{"formula": "reaction Ru(cymene)(chd)* + O* → Ru(cyclo[C(CH(CH2)(CH3))CHCHC(CH3)CHCH])(chd)* + OH* on Ru(10-15) precovered with 5.9 O per nm²", "case": "1.69 nm² cell, chd: 1,3-cyclohexadiene, cymene: p-cymene", "xc": "r²SCAN+rVV10//rev-vdW-DF2", "remark": "the same calculation in rev-vdW-DF2 missed its lab check on clean surfaces' barriers; the layer rearranges into a higher form than its reference, and a lower one may exist; an adsorbed state may be short-lived; it may split as it lands; the search may have missed a lower arrangement of the layer", "E_act vs. separately adsorbed reactants [eV]": 1.08}
{"formula": "CCHCH2CHCCH2CH2CO + O → CCHCH2CHCCHCH2CO + OH reaction with all species adsorbed on Ir(111)", "xc": "r²SCAN+rVV10//rev-vdW-DF2", "remark": "the same calculation in rev-vdW-DF2 missed its lab check", "E_act vs. separately adsorbed reactants [eV]": 1.34}
{"formula": "CH2CCCCH + O → CHCCCCH + OH reaction with all species adsorbed on Mo(110)", "xc": "r²SCAN+rVV10//rev-vdW-DF2", "remark": "the same calculation in rev-vdW-DF2 missed its lab check", "E_act vs. separately adsorbed reactants [eV]": 1.43}
{"formula": "the reaction CHC(CF3)O* + O* → CC(CF3)O* + OH* on Rh(211)", "xc": "rev-vdW-DF2", "remark": "this method missed its lab check", "E_act vs. separately adsorbed reactants [eV]": 0.79}